Simulation summary

gaseous ZrCpMe3⁻, doublet, anion of: (cyclopentadienyl)trimethylzirconium / ωB97X-D3(BJ) / Zr Hirshfeld charge 0.44 e / Hirshfeld charge on the Cp ligand -0.36 e / least positive Hirshfeld charge on one methyl ligand -0.38 e / most positive net charge on a single CH3 ligand from Hirshfeld population analysis -0.35 e / Hirshfeld spin population on the Zr atom 0.69 / Hirshfeld spin population on the Cp ligand 0.20
gaseous Zr(NH2)(NMe2)⁻, doublet, anion of: amido(dimethylamido)zirconium / ωB97X-D3(BJ) / Zr Hirshfeld charge -0.27 e / total Hirshfeld charge of the coordinated NH2 group -0.33 e / NMe₂ fragment Hirshfeld charge -0.40 e / Hirshfeld spin population on the Zr atom 0.98 / Hirshfeld spin on NH2 0.00 / Hirshfeld spin density on the NMe2 ligand 0.01
gaseous ZrH3Cl⁺, doublet, rearranged, cation of: chlorotrihydridozirconium / ωB97X-D3(BJ) / Zr Hirshfeld charge 1.00 e / least positive hydrogen partial atomic charge (Hirshfeld) -0.13 e / highest Hirshfeld charge on any H atom 0.09 e / Cl Hirshfeld charge -0.04 e / Hirshfeld spin population on the Zr atom 0.90 / minimum stockholder (Hirshfeld) spin population at an individual H atom 0.01
gaseous ZrFCl3, name: trichlorofluorozirconium / ωB97X-D3(BJ) / Zr Hirshfeld charge 0.74 e / F Hirshfeld charge -0.24 e / Hirshfeld charge q(Cl) per atom -0.17 e
gaseous ZrCl4(SMe2)⁺, doublet, in loosely held pieces, cation of: tetrachloro(dimethyl sulfide)zirconium / ωB97X-D3(BJ) / Zr Hirshfeld charge 0.66 e / least positive chlorine partial atomic charge (Hirshfeld) -0.14 e / highest Hirshfeld charge on any Cl atom -0.10 e / Hirshfeld spin population on the Zr atom 0.01 / minimum stockholder (Hirshfeld) spin population at an individual Cl atom 0.00 / highest Hirshfeld atomic spin density on any Cl atom 0.10
gaseous ZrF3⁻, singlet, anion of: zirconium trifluoride / ωB97X-D3(BJ) / Zr Hirshfeld charge 0.04 e / Hirshfeld charge q(F) per atom -0.35 e
gaseous ZrCl2(OH), name: dichloro(hydroxo)zirconium / ωB97X-D3(BJ) / Zr Hirshfeld charge 0.62 e / Hirshfeld charge q(Cl) per atom -0.23 e / Hirshfeld charge on the hydroxyl group -0.17 e / Hirshfeld spin population on the Zr atom 0.96 / per-atom Cl Hirshfeld spin population 0.01 / Hirshfeld spin on the coordinated OH group 0.01
gaseous ZrCl4(thf)⁺, doublet, cation of: tetrachloro(tetrahydrofuran)zirconium / ωB97X-D3(BJ) / Zr Hirshfeld charge 0.65 e / least positive chlorine partial atomic charge (Hirshfeld) -0.09 e / highest Hirshfeld charge on any Cl atom 0.07 e / Hirshfeld charge on the tetrahydrofuran ligand 0.46 e / Hirshfeld spin population on the Zr atom 0.01 / minimum stockholder (Hirshfeld) spin population at an individual Cl atom 0.00
gaseous ZrEt4⁺, doublet, rearranged, cation of: tetraethylzirconium / ωB97X-D3(BJ) / Zr Hirshfeld charge 0.61 e / Hirshfeld spin population on the Zr atom 0.11